Computed values

When In4Se [I4/m] is calculated with r2SCAN+rVV10, the real part of the dielectric constant at a wavelength of 633 nm is -12 and the Im(ε) at 633 nm is 32. When K3RhO4 [P-1, triclinic] is calculated with r2SCAN, the formation energy per atom is -1.3 eV atom⁻¹.